Simulation summary

crystal & case & method & remark & electron-impact ionization rate coefficient (Maxwellian electrons, kT = 2 eV) [m³/s] & electron-impact ionization rate coefficient (Maxwellian electrons, kT = 3 eV) [m³/s] & electron-impact ionization rate coefficient (Maxwellian electrons, kT = 5 eV) [m³/s] & electron-impact ionization rate coefficient (Maxwellian electrons, kT = 10 eV) [m³/s] \\
\hline
gaseous Ag(Me-amd) & name: (N,N'-dimethylacetamidinato)silver & binary-encounter-Bethe (BEB) theory on G0W0 levels//ωB97X-D3(BJ) & not checked against measurements & 1.3e-15 & 7.4e-15 & 3.8e-14 & 1.8e-13 \\
gaseous NH2I & name: iodoamine & binary-encounter-Bethe (BEB) theory on G0W0 levels//ωB97X-D3(BJ) & not checked against measurements & 4e-16 & 2.8e-15 & 1.5e-14 & 6.9e-14 \\
gaseous ZnMe(OEt) & name: ethoxo(methyl)zinc & binary-encounter-Bethe (BEB) theory on G0W0 levels//ωB97X-D3(BJ) & not checked against measurements & 2.9e-16 & 2.4e-15 & 1.6e-14 & 8.8e-14 \\
gaseous CrO2 & name: chromium dioxide & binary-encounter-Bethe (BEB) theory on Hartree-Fock orbitals with an ωB97M-V threshold & not checked against measurements; its ionization threshold is unsure & 7.9e-17 & 7.5e-16 & 5.6e-15 & 3.3e-14 \\
gaseous AlMe(SMe) & name: (methanethiolato)(methyl)aluminium & binary-encounter-Bethe (BEB) theory on G0W0 levels//ωB97X-D3(BJ) & not checked against measurements & 8.9e-16 & 5.4e-15 & 2.8e-14 & 1.2e-13 \\
gaseous Zr(NHtBu)(OMe)3 & name: (tert-butylamido)trimethoxozirconium & binary-encounter-Bethe (BEB) theory on Hartree-Fock orbitals with an ωB97M-V threshold & not checked against measurements & 6.4e-16 & 4.9e-15 & 3.3e-14 & 1.8e-13 \\
gaseous BMe2Et & name: ethyldimethylborane & binary-encounter-Bethe (BEB) theory on G0W0 levels//ωB97X-D3(BJ) & not checked against measurements & 2.3e-16 & 2.3e-15 & 1.7e-14 & 9.9e-14 \\
gaseous CH2I & name: iodomethyl radical & binary-encounter-Bethe (BEB) theory on G0W0 levels//ωB97X-D3(BJ) & not checked against measurements & 4.4e-16 & 3e-15 & 1.6e-14 & 7.2e-14 \\
gaseous AsMe & name: methylarsenic & binary-encounter-Bethe (BEB) theory on G0W0 levels//ωB97X-D3(BJ) & not checked against measurements & 4.6e-16 & 2.9e-15 & 1.5e-14 & 6.6e-14 \\
gaseous Mo(EtCp)(CO)2(NO) & name: dicarbonyl(ethylcyclopentadienyl)(nitrosyl)molybdenum & binary-encounter-Bethe (BEB) theory on G0W0 levels//ωB97X-D3(BJ) & not checked against measurements & 1.4e-15 & 8.6e-15 & 4.7e-14 & 2.3e-13 \\
gaseous Si(NHMe) & name: (methylamido)silicon & binary-encounter-Bethe (BEB) theory on G0W0 levels//ωB97X-D3(BJ) & not checked against measurements & 1e-15 & 5e-15 & 2.2e-14 & 8.6e-14 \\
gaseous Sb(OH)(OiPr)2 & name: hydroxodiisopropoxoantimony & binary-encounter-Bethe (BEB) theory on G0W0 levels//ωB97X-D3(BJ) & not checked against measurements & 4.7e-16 & 4.4e-15 & 3.1e-14 & 1.8e-13 \\
gaseous GaH3(NCMe) & name: (acetonitrile)trihydridogallium & binary-encounter-Bethe (BEB) theory on G0W0 levels//ωB97X-D3(BJ) & not checked against measurements & 3.2e-16 & 2.5e-15 & 1.5e-14 & 7.6e-14 \\